According to a collision-limit estimate on r2SCAN-D4//PBE0-D3(BJ), the gas-phase reaction ZnCl(NC4H8) → ZnCl + NC4H8 (NC4H8: pyrrolidino) (remark: not checked against measurements) has a log₁₀ of the upper-bound high-pressure-limit rate coefficient in s⁻¹ at 200 °C of -9.0, a log₁₀ of the upper-bound high-pressure-limit rate coefficient in s⁻¹ at 300 °C of -4.2 and a log₁₀ of the upper-bound high-pressure-limit rate coefficient in s⁻¹ at 400 °C of -0.8.

At the a collision-limit estimate on ωB97M-V//PBE0-D3(BJ) level, the gas-phase reaction BCl2(OSiH3) → BCl2 + OSiH3 (remark: not checked against measurements) shows a log₁₀ of the upper-bound high-pressure-limit rate coefficient in s⁻¹ at 200 °C of -50.3, a log₁₀ of the upper-bound high-pressure-limit rate coefficient in s⁻¹ at 300 °C of -38.2 and a log₁₀ of the upper-bound high-pressure-limit rate coefficient in s⁻¹ at 400 °C of -29.7.

According to a collision-limit estimate on PBE0-D3(BJ), the gas-phase reaction TiCp(NMe2)3 → Ti(NMe2)3 + Cp (remark: not checked against measurements) has a log₁₀ of the upper-bound high-pressure-limit rate coefficient in s⁻¹ at 200 °C of -14.7, a log₁₀ of the upper-bound high-pressure-limit rate coefficient in s⁻¹ at 300 °C of -8.6 and a log₁₀ of the upper-bound high-pressure-limit rate coefficient in s⁻¹ at 400 °C of -4.3.

According to a collision-limit estimate on r2SCAN-D4//PBE0-D3(BJ), the gas-phase reaction Hf(SH)4 → Hf(SH)3 + SH (remark: not checked against measurements) has a log₁₀ of the upper-bound high-pressure-limit rate coefficient in s⁻¹ at 200 °C of -24.9, a log₁₀ of the upper-bound high-pressure-limit rate coefficient in s⁻¹ at 300 °C of -17.3 and a log₁₀ of the upper-bound high-pressure-limit rate coefficient in s⁻¹ at 400 °C of -12.0.

At the a collision-limit estimate on CCSD(T)//PBE0-D3(BJ) level, the gas-phase reaction IrCp(CO)(SMe2) → IrCp(SMe2) + CO (remark: not checked against measurements; a ground state's spin is unsure) shows a log₁₀ of the upper-bound high-pressure-limit rate coefficient in s⁻¹ at 200 °C of -11.5, a log₁₀ of the upper-bound high-pressure-limit rate coefficient in s⁻¹ at 300 °C of -6.2 and a log₁₀ of the upper-bound high-pressure-limit rate coefficient in s⁻¹ at 400 °C of -2.5.

At the a collision-limit estimate on ωB97M-V//PBE0-D3(BJ) level, the gas-phase reaction RhH(PF3)4 → RhH(PF3)3 + PF3 (remark: not checked against measurements) shows a log₁₀ of the upper-bound high-pressure-limit rate coefficient in s⁻¹ at 200 °C of 6.9, a log₁₀ of the upper-bound high-pressure-limit rate coefficient in s⁻¹ at 300 °C of 9.3 and a log₁₀ of the upper-bound high-pressure-limit rate coefficient in s⁻¹ at 400 °C of 11.0.

At the a collision-limit estimate on ωB97M(2)//PBE0-D3(BJ) level, the gas-phase reaction Cu(acac)(py) → Cu(acac) + pyridine (acac: acetylacetonato, py: pyridine) (remark: not checked against measurements) shows a log₁₀ of the upper-bound high-pressure-limit rate coefficient in s⁻¹ at 200 °C of 2.5, a log₁₀ of the upper-bound high-pressure-limit rate coefficient in s⁻¹ at 300 °C of 5.3 and a log₁₀ of the upper-bound high-pressure-limit rate coefficient in s⁻¹ at 400 °C of 7.2.

According to a collision-limit estimate on PBE0-D3(BJ), the gas-phase reaction HfCl3(Me-amd) → HfCl3 + Me-amd (Me-amd: N,N'-dimethylacetamidinato) (remark: not checked against measurements) has a log₁₀ of the upper-bound high-pressure-limit rate coefficient in s⁻¹ at 200 °C of -33.9, a log₁₀ of the upper-bound high-pressure-limit rate coefficient in s⁻¹ at 300 °C of -24.7 and a log₁₀ of the upper-bound high-pressure-limit rate coefficient in s⁻¹ at 400 °C of -18.2.

According to a collision-limit estimate on ωB97M-V//PBE0-D3(BJ), the gas-phase reaction [Sr(OEt)2]2 → 2 Sr(OEt)2 (remark: not checked against measurements) has a log₁₀ of the upper-bound high-pressure-limit rate coefficient in s⁻¹ at 200 °C of -6.5, a log₁₀ of the upper-bound high-pressure-limit rate coefficient in s⁻¹ at 300 °C of -1.7 and a log₁₀ of the upper-bound high-pressure-limit rate coefficient in s⁻¹ at 400 °C of 1.6.

At the a collision-limit estimate on r2SCAN-D4//PBE0-D3(BJ) level, the gas-phase reaction V(NtBu)(NEt2)3 → V(NtBu)(NEt2)2 + NEt2 (remark: not checked against measurements) shows a log₁₀ of the upper-bound high-pressure-limit rate coefficient in s⁻¹ at 200 °C of -9.2, a log₁₀ of the upper-bound high-pressure-limit rate coefficient in s⁻¹ at 300 °C of -3.8 and a log₁₀ of the upper-bound high-pressure-limit rate coefficient in s⁻¹ at 400 °C of -0.1.

At the a collision-limit estimate on r2SCAN-D4//PBE0-D3(BJ) level, the gas-phase reaction NbF4(NiPr2) → NbF4 + NiPr2 (remark: not checked against measurements) shows a log₁₀ of the upper-bound high-pressure-limit rate coefficient in s⁻¹ at 200 °C of -12.9, a log₁₀ of the upper-bound high-pressure-limit rate coefficient in s⁻¹ at 300 °C of -7.1 and a log₁₀ of the upper-bound high-pressure-limit rate coefficient in s⁻¹ at 400 °C of -3.1.

At the a collision-limit estimate on ωB97M(2)//PBE0-D3(BJ) level, the gas-phase reaction TaCpCl4 → TaCpCl3 + Cl (remark: not checked against measurements) shows a log₁₀ of the upper-bound high-pressure-limit rate coefficient in s⁻¹ at 200 °C of -17.6, a log₁₀ of the upper-bound high-pressure-limit rate coefficient in s⁻¹ at 300 °C of -11.4 and a log₁₀ of the upper-bound high-pressure-limit rate coefficient in s⁻¹ at 400 °C of -7.0.

At the a collision-limit estimate on PBE0-D3(BJ) level, the gas-phase reaction [AlMe2(OtBu)]2 → 2 AlMe2(OtBu) (remark: not checked against measurements) shows a log₁₀ of the upper-bound high-pressure-limit rate coefficient in s⁻¹ at 200 °C of -6.5, a log₁₀ of the upper-bound high-pressure-limit rate coefficient in s⁻¹ at 300 °C of -1.7 and a log₁₀ of the upper-bound high-pressure-limit rate coefficient in s⁻¹ at 400 °C of 1.7.

At the a collision-limit estimate on PBE0-D3(BJ) level, the gas-phase reaction GeF4(NMe3) → GeF4 + NMe3 (remark: not checked against measurements) shows a log₁₀ of the upper-bound high-pressure-limit rate coefficient in s⁻¹ at 200 °C of 9.2, a log₁₀ of the upper-bound high-pressure-limit rate coefficient in s⁻¹ at 300 °C of 10.8 and a log₁₀ of the upper-bound high-pressure-limit rate coefficient in s⁻¹ at 400 °C of 11.9.

According to a collision-limit estimate on ωB97M-V//PBE0-D3(BJ), the gas-phase reaction IrCp(CO)(N2) → IrCp(CO) + N2 (remark: not checked against measurements; a ground state's spin is unsure) has a log₁₀ of the upper-bound high-pressure-limit rate coefficient in s⁻¹ at 200 °C of 5.0, a log₁₀ of the upper-bound high-pressure-limit rate coefficient in s⁻¹ at 300 °C of 7.2 and a log₁₀ of the upper-bound high-pressure-limit rate coefficient in s⁻¹ at 400 °C of 8.8.

At the a collision-limit estimate on CCSD(T)//PBE0-D3(BJ) level, the gas-phase reaction SeH(NH2) → SeH + NH2 (remark: not checked against measurements) shows a log₁₀ of the upper-bound high-pressure-limit rate coefficient in s⁻¹ at 200 °C of -8.1, a log₁₀ of the upper-bound high-pressure-limit rate coefficient in s⁻¹ at 300 °C of -3.7 and a log₁₀ of the upper-bound high-pressure-limit rate coefficient in s⁻¹ at 400 °C of -0.6.